{"formula": "Tl2AgIn3F12", "sg": "R-3m", "xc": "DFT (r2SCAN)", "nearest-neighbour bond length d(In–F) [angstrom]": 2.03, "nearest-neighbour bond length d(Tl–F) [angstrom]": 2.60, "nearest-neighbour bond length d(Ag–F) [angstrom]": 2.64}
{"formula": "BaLaSn₂", "sg": "Cmcm, orthorhombic", "xc": "DFT (r2SCAN)", "shortest Sn–Sn distance [angstrom]": 2.94, "nearest-neighbour bond length d(La–Sn) [angstrom]": 3.40, "nearest-neighbour bond length d(Ba–Sn) [angstrom]": 3.60}
{"formula": "BaS₃Se", "sg": "P2₁/m, monoclinic", "xc": "r2SCAN+rVV10", "nearest-neighbour bond length d(Se–S) [angstrom]": 2.19, "nearest-neighbour bond length d(Ba–S) [angstrom]": 3.26}
{"formula": "B₄Ir₂Rh₃Y₂", "sg": "Fmmm, orthorhombic", "xc": "DFT (r2SCAN)", "nearest-neighbour bond length d(Ir–B) [angstrom]": 2.11, "nearest-neighbour bond length d(Rh–B) [angstrom]": 2.13, "nearest-neighbour bond length d(Y–B) [angstrom]": 2.96}
{"formula": "Np3(SH)S5", "sg": "Cmc21", "xc": "DFT (r2SCAN)", "nearest-neighbour bond length d(H–S) [angstrom]": 1.35, "nearest-neighbour bond length d(Np–S) [angstrom]": 2.66}
{"formula": "Ba₂DyS₅Tl", "sg": "Cmc2₁, orthorhombic", "xc": "r2SCAN+rVV10", "nearest-neighbour bond length d(Tl–S) [angstrom]": 2.45, "nearest-neighbour bond length d(Dy–S) [angstrom]": 2.64, "nearest-neighbour bond length d(Ba–S) [angstrom]": 3.13}
{"formula": "Cs3AuSe", "sg": "P21/m", "xc": "r2SCAN+rVV10", "shortest Au–Au distance [angstrom]": 2.84, "nearest-neighbour bond length d(Cs–Au) [angstrom]": 3.41, "nearest-neighbour bond length d(Cs–Se) [angstrom]": 3.52}
{"formula": "Br₈Li₃MgNa₃", "sg": "R3̄m, rhombohedral", "xc": "r2SCAN+rVV10", "nearest-neighbour bond length d(Mg–Br) [angstrom]": 2.69, "nearest-neighbour bond length d(Li–Br) [angstrom]": 2.75, "nearest-neighbour bond length d(Na–Br) [angstrom]": 2.90}
{"formula": "K₂S₆Tc₃", "sg": "C2/c, monoclinic", "xc": "DFT (r2SCAN)", "shortest S–S distance [angstrom]": 2.11, "nearest-neighbour bond length d(Tc–S) [angstrom]": 2.37, "nearest-neighbour bond length d(K–S) [angstrom]": 3.08}
{"formula": "AgF₆Fr₂In", "sg": "Fm3̄m, cubic", "xc": "DFT (r2SCAN)", "nearest-neighbour bond length d(In–F) [angstrom]": 2.09, "nearest-neighbour bond length d(Ag–F) [angstrom]": 2.48, "nearest-neighbour bond length d(Fr–F) [angstrom]": 3.24}
{"formula": "Rh₅Ti₆V", "sg": "Cmmm, orthorhombic", "xc": "DFT (r2SCAN)", "nearest-neighbour bond length d(Ti–V) [angstrom]": 2.63, "nearest-neighbour bond length d(Ti–Rh) [angstrom]": 2.65}
{"formula": "MgRuZn₂", "sg": "P4/mmm, tetragonal", "xc": "DFT (r2SCAN)", "nearest-neighbour bond length d(Mg–Zn) [angstrom]": 2.70, "nearest-neighbour bond length d(Ru–Zn) [angstrom]": 2.70}
{"formula": "Np₂Te₆Tl₃Y", "sg": "C2/m, monoclinic", "xc": "r2SCAN+rVV10", "nearest-neighbour bond length d(Y–Te) [angstrom]": 3.10, "nearest-neighbour bond length d(Np–Te) [angstrom]": 3.15, "nearest-neighbour bond length d(Tl–Te) [angstrom]": 3.43}
{"formula": "B₁₂H₁₄O₁₂", "sg": "P2₁/c, monoclinic", "xc": "r2SCAN+rVV10", "nearest-neighbour bond length d(H–O) [angstrom]": 0.98, "nearest-neighbour bond length d(B–O) [angstrom]": 1.43}
{"formula": "La3Pd2Ag3", "sg": "Cmcm", "xc": "DFT (r2SCAN)", "nearest-neighbour bond length d(Pd–Ag) [angstrom]": 2.81, "nearest-neighbour bond length d(La–Ag) [angstrom]": 2.99, "nearest-neighbour bond length d(La–Pd) [angstrom]": 3.07}
{"formula": "AgBi₄Rh₃Sr₂", "sg": "P4̄m2, tetragonal", "xc": "r2SCAN+rVV10", "nearest-neighbour bond length d(Rh–Bi) [angstrom]": 2.65, "nearest-neighbour bond length d(Ag–Bi) [angstrom]": 2.79, "nearest-neighbour bond length d(Sr–Rh) [angstrom]": 3.56}
{"formula": "At₅CoGd₄", "sg": "P1̄, triclinic", "xc": "r2SCAN+rVV10", "nearest-neighbour bond length d(Gd–Co) [angstrom]": 2.54, "nearest-neighbour bond length d(Gd–At) [angstrom]": 3.23}
{"formula": "BaHfTe₃", "sg": "Pnma, orthorhombic", "xc": "r2SCAN+rVV10", "nearest-neighbour bond length d(Hf–Te) [angstrom]": 2.79, "nearest-neighbour bond length d(Ba–Te) [angstrom]": 3.51}
{"formula": "SrHg2Br6", "sg": "C2/m", "xc": "r2SCAN+rVV10", "nearest-neighbour bond length d(Hg–Br) [angstrom]": 2.55, "nearest-neighbour bond length d(Sr–Br) [angstrom]": 3.06}
{"formula": "BaPtY", "sg": "P4/nmm, tetragonal", "xc": "DFT (r2SCAN)", "nearest-neighbour bond length d(Y–Pt) [angstrom]": 2.87, "nearest-neighbour bond length d(Ba–Pt) [angstrom]": 3.21}
{"formula": "K₂O₈P₂Pt", "sg": "P3̄, trigonal", "xc": "DFT (r2SCAN)", "nearest-neighbour bond length d(P–O) [angstrom]": 1.52, "nearest-neighbour bond length d(Pt–O) [angstrom]": 2.00, "nearest-neighbour bond length d(K–O) [angstrom]": 2.68}
{"formula": "Ca₂K₃O₆Ta", "sg": "C2/m, monoclinic", "xc": "DFT (r2SCAN)", "nearest-neighbour bond length d(Ta–O) [angstrom]": 2.03, "nearest-neighbour bond length d(Ca–O) [angstrom]": 2.37, "nearest-neighbour bond length d(K–O) [angstrom]": 2.65}
{"formula": "LiMnO₄ (lithium permanganate)", "sg": "Cmcm, orthorhombic", "xc": "DFT (r2SCAN)", "nearest-neighbour bond length d(Mn–O) [angstrom]": 1.58, "nearest-neighbour bond length d(Li–O) [angstrom]": 2.08}
{"formula": "InPd₃", "sg": "Pm3̄m, cubic", "xc": "DFT (r2SCAN)", "nearest-neighbour bond length d(Pd–In) [angstrom]": 2.83, "shortest Pd–Pd distance [angstrom]": 2.83}
{"formula": "AlCsCuF₆", "sg": "Imma, orthorhombic", "xc": "DFT (r2SCAN)", "nearest-neighbour bond length d(Al–F) [angstrom]": 1.79, "nearest-neighbour bond length d(Cu–F) [angstrom]": 1.90, "nearest-neighbour bond length d(Cs–F) [angstrom]": 3.04}
{"formula": "Ga₂In₂La", "sg": "I4/mmm, tetragonal", "xc": "DFT (r2SCAN)", "shortest Ga–Ga distance [angstrom]": 2.47, "nearest-neighbour bond length d(In–Ga) [angstrom]": 2.83, "nearest-neighbour bond length d(La–Ga) [angstrom]": 3.40}
{"formula": "F₆FrNp", "sg": "R3̄, rhombohedral", "xc": "DFT (r2SCAN)", "nearest-neighbour bond length d(Np–F) [angstrom]": 2.07, "nearest-neighbour bond length d(Fr–F) [angstrom]": 3.18}
{"formula": "Ni2RhSe4", "sg": "P-1", "xc": "DFT (r2SCAN)", "nearest-neighbour bond length d(Ni–Se) [angstrom]": 2.33, "nearest-neighbour bond length d(Rh–Se) [angstrom]": 2.50}
{"formula": "KMgCoCl5", "sg": "C2/c", "xc": "r2SCAN+U+rVV10", "nearest-neighbour bond length d(Co–Cl) [angstrom]": 2.27, "nearest-neighbour bond length d(Mg–Cl) [angstrom]": 2.40, "nearest-neighbour bond length d(K–Cl) [angstrom]": 3.06}
{"formula": "Ag₃GaSr₂", "sg": "Pmm2, orthorhombic", "xc": "DFT (r2SCAN)", "nearest-neighbour bond length d(Ag–Ga) [angstrom]": 2.63, "shortest Ag–Ag distance [angstrom]": 2.78, "nearest-neighbour bond length d(Sr–Ag) [angstrom]": 3.31, "nearest-neighbour bond length d(Sr–Ga) [angstrom]": 3.35}
{"formula": "Ba₂CrO₄", "sg": "P2₁/c, monoclinic", "xc": "r2SCAN+U", "nearest-neighbour bond length d(Cr–O) [angstrom]": 1.75, "nearest-neighbour bond length d(Ba–O) [angstrom]": 2.58}
{"formula": "NaYbAsS4", "sg": "Ama2", "xc": "DFT (r2SCAN)", "nearest-neighbour bond length d(As–S) [angstrom]": 2.19, "nearest-neighbour bond length d(Na–S) [angstrom]": 2.75, "nearest-neighbour bond length d(Yb–S) [angstrom]": 2.81}